Simulation summary

We ran DFT-r2SCAN on Sc4BiSe3 (Pmmm) (+1.2% uniaxial strain along [010]) and found that its first-shell Bi bond distance (max.) is 2.929 Å and its average strain perpendicular to the loading direction is -0.155 %.
We ran DFT-PBEsol on monoclinic BiSn₄Ca₂Sb₃ (Pm) (at p = 4 GPa) and found that its first-shell Bi bond distance (max.) is 3.591 Å and its volume change is -6.998 %.
When CsBi4Te6 (C2/m) (+2% biaxial strain in the (100) plane) is calculated with DFT-HSE06, the first-shell Bi bond distance (max.) is 3.571 Å and the out-of-plane strain ε⊥ for the (100) orientation is -0.819 %.
When monoclinic Bi₂Te₃O₁₀ (C2/c) (biaxial ε∥ = -1.5%, (001) plane) is calculated with DFT-r2SCAN, the first-shell Bi bond distance (max.) is 2.571 Å and the out-of-plane strain ε⊥ for the (001) orientation is 0.759 %.
We ran r2SCAN+D3(BJ) on bismuthinite (Bi₂S₃) (Pnma) (uniaxial strain ∥ [001]: -1%) and found that its first-shell Bi bond distance (max.) is 3.407 Å and its average strain perpendicular to the loading direction is 0.272 %.
We ran DFT-r2SCAN on orthorhombic Y₈C₂BiPb₃ (Amm2) (biaxial ε∥ = +0.8%, (001) plane) and found that its first-shell Bi bond distance (max.) is 3.446 Å and its out-of-plane strain ε⊥ for the (001) orientation is -0.309 %.
We ran DFT-r2SCAN on orthorhombic Bi₂FeO₆ (Pnnm) and found that its first-shell Bi bond distance (max.) is 2.293 Å.
When Bi-IV (uniaxial strain ∥ [001]: +4.5%) is calculated with DFT-PBEsol, the first-shell Bi bond distance (max.) is 3.636 Å and the average strain perpendicular to the loading direction is -1.592 %.
When orthorhombic Bi₂CaSr₂ (Cmc2₁) (biaxial ε∥ = +1%, (001) plane) is calculated with DFT-PBEsol, the first-shell Bi bond distance (max.) is 3.770 Å and the out-of-plane strain ε⊥ for the (001) orientation is -1.848 %.
We ran rev-vdW-DF2 on monoclinic Bi₂Te₃ (C2/m) (at p = 2 GPa) and found that its first-shell Bi bond distance (max.) is 3.316 Å and its volume change is -5.930 %.
We ran HSE06+D3 on monoclinic Bi₂SrO₄ (C2/m) (biaxial ε∥ = -3%, (100) plane) and found that its first-shell Bi bond distance (max.) is 2.226 Å and its out-of-plane strain ε⊥ for the (100) orientation is 0.950 %.
We ran DFT-r2SCAN on alpha-Bi₂O₃ (P2₁/c) (biaxial ε∥ = +1.5%, (001) plane) and found that its first-shell Bi bond distance (max.) is 2.833 Å and its out-of-plane strain ε⊥ for the (001) orientation is -0.725 %.
We ran DFT-r2SCAN on monoclinic WBi₂O₆ (C2/m) (biaxial ε∥ = -3%, (100) plane) and found that its first-shell Bi bond distance (max.) is 2.675 Å and its out-of-plane strain ε⊥ for the (100) orientation is 3.362 %.
We ran DFT-r2SCAN on BiO2 (C2/c) (+1% biaxial strain in the (001) plane) and found that its first-shell Bi bond distance (max.) is 2.314 Å and its out-of-plane strain ε⊥ for the (001) orientation is -1.042 %.
When orthorhombic BiGa₂Sr₂ (Cmmm) is calculated with DFT-r2SCAN, the first-shell Bi bond distance (max.) is 3.129 Å.
When monoclinic La₆As₂SbBi₃ (C2/m) (biaxial ε∥ = -1%, (010) plane) is calculated with DFT-r2SCAN, the first-shell Bi bond distance (max.) is 3.325 Å and the out-of-plane strain ε⊥ for the (010) orientation is 0.739 %.
When orthorhombic Bi₂FeCoO₈ (Cmmm) (biaxial ε∥ = +1.5%, (100) plane) is calculated with DFT-r2SCAN, the first-shell Bi bond distance (max.) is 2.170 Å and the out-of-plane strain ε⊥ for the (100) orientation is -0.870 %.
When CuBiO2 (Pma2) (at 5 GPa) is calculated with rev-vdW-DF2, the first-shell Bi bond distance (max.) is 2.372 Å and the volume change is -16.63 %.
When Pd3Bi2Se2 (C2/m) (-0.75% uniaxial strain along [001]) is calculated with DFT-r2SCAN, the first-shell Bi bond distance (max.) is 3.067 Å and the average strain perpendicular to the loading direction is 0.285 %.
When orthorhombic BiSc₅Se₄ (Immm) (biaxial ε∥ = -1%, (001) plane) is calculated with DFT-r2SCAN, the first-shell Bi bond distance (max.) is 2.936 Å and the out-of-plane strain ε⊥ for the (001) orientation is 0.768 %.
When orthorhombic LaAuSbBi (Pmm2) (uniaxial strain ∥ [001]: -1%) is calculated with DFT-r2SCAN, the first-shell Bi bond distance (max.) is 3.491 Å and the average strain perpendicular to the loading direction is 0.380 %.
When orthorhombic BiEu₂Sb₂ (Immm) is calculated with DFT-PBEsol, the first-shell Bi bond distance (max.) is 3.294 Å.
When orthorhombic BiAuCs₂ (Cmcm) (biaxial ε∥ = -1.5%, (100) plane) is calculated with DFT-HSE06, the first-shell Bi bond distance (max.) is 2.741 Å and the out-of-plane strain ε⊥ for the (100) orientation is 0.767 %.
When Li2Ba2BiSb (Imma) (-2% biaxial strain in the (001) plane) is calculated with DFT-HSE06, the first-shell Bi bond distance (max.) is 2.965 Å and the out-of-plane strain ε⊥ for the (001) orientation is 1.790 %.